Computed values

In the lab, TaLa3O7 (Cmcm) shows a band gap of 4.6 eV (orthorhombic weberite). With TASK, we obtain for weberite-type TaLa3O7 a calculated VBM–CBM gap of 4.49 eV. With mTASK, we obtain for B7As3Sb4 in R3 (ε_biax = -1.2% in the (0001) plane) a calculated VBM–CBM gap of 1.23 eV. With HSE06+D3, we obtain for GaIn7Te3Se5 in P3m1 (ε_biax = +3% in the (0001) plane) a calculated VBM–CBM gap of 0.31 eV. Calculations on CsHAs2MoO9 in P21/c with DD-r2SCANH+SOC yield a calculated VBM–CBM gap of 6.68 eV.